Task: estimate the r²SCAN+rVV10 result for the reaction NH2* + aniline → NHPh* + NH3 (surface group's replacement) on amorphous Si3N4 with 4.3 NH2 and 4.3 NH per nm² (1.16 nm² supercell) (remark: its edge-sharing tetrahedra may be unusually reactive; one patch of a glass that a learned potential made).
Answer: calculated gap of the thin slab with its surface states (after the step, with any gaseous product gone) 3.82 eV

Task: estimate the HSE06-D3(BJ)//r²SCAN+rVV10 result for the etch step (*O)3SiF + HCl(g) + NH3(g) → (*O)2SiClF + *OH + NH3(g) (HCl breaking the Si-O back bond, with NH3 as the proton's relay) on α-cristobalite SiO₂(101) surface with 4.9 single silanols/nm² (1.63 nm² surface cell).
Answer: calculated gap of the thin slab with its surface states (before the step) 7.75 eV, highest occupied level of the slab (before the step, relative to vacuum) -9.15 eV, lowest unoccupied level of the slab (before the step, relative to vacuum) -1.40 eV, calculated gap of the thin slab with its surface states (after the step, with any gaseous product gone) 7.64 eV, highest occupied level of the slab (after the step, with any gaseous product gone, relative to vacuum) -9.09 eV and lowest unoccupied level of the slab (after the step, with any gaseous product gone, relative to vacuum) -1.45 eV

Task: estimate the HSE06-D3(BJ)//r²SCAN+rVV10 result for the etch step (*Si)GeH3 + H2O(g) → *SiH + GeH3(OH)(g) (H2O breaking the last Ge-Si back bond) on Si(111) surface with each topmost Si atom bonded to one H atom (1.15 nm² surface cell) (remark: its k-points omit Γ, so the gap may be too wide).
Answer: calculated gap of the thin slab with its surface states (before the step) 1.85 eV, highest occupied level of the slab (before the step, relative to vacuum) -5.29 eV, lowest unoccupied level of the slab (before the step, relative to vacuum) -3.43 eV, calculated gap of the thin slab with its surface states (at the transition state) 1.85 eV, calculated gap of the thin slab with its surface states (after the step, with any gaseous product gone) 1.85 eV and highest occupied level of the slab (after the step, with any gaseous product gone, relative to vacuum) -5.30 eV

Task: estimate the HSE06-D3(BJ)//r²SCAN+rVV10 result for the etch step (*Ge)SiHF2 + H2O(g) → *GeH + SiHF2(OH)(g) (H2O breaking the last Si-Ge back bond) on Ge(111), with one H on each top Ge atom (1.25 nm² cell) (remark: its k-points omit Γ, so the gap may be too wide).
Answer: calculated gap of the thin slab with its surface states (before the step) 1.82 eV, highest occupied level of the slab (before the step, relative to vacuum) -5.07 eV, lowest unoccupied level of the slab (before the step, relative to vacuum) -3.26 eV, calculated gap of the thin slab with its surface states (at the transition state) 1.78 eV, calculated gap of the thin slab with its surface states (after the step, with any gaseous product gone) 1.82 eV and highest occupied level of the slab (after the step, with any gaseous product gone, relative to vacuum) -4.87 eV

Task: estimate the HSE06-D3(BJ)//r²SCAN+rVV10 result for the reaction SnCl2(g) + H* → SnHCl2* (insertion in a surface bond) at a surface Ge atom next to Si on H-covered Si(001)-2×1 (2.36 nm² cell) (remark: its k-points omit Γ, so the gap may be too wide).
Answer: calculated gap of the thin slab with its surface states (before the step) 2.41 eV, highest occupied level of the slab (before the step, relative to vacuum) -5.62 eV, lowest unoccupied level of the slab (before the step, relative to vacuum) -3.20 eV, calculated gap of the thin slab with its surface states (at the transition state) 1.69 eV and calculated gap of the thin slab with its surface states (with the products adsorbed) 2.41 eV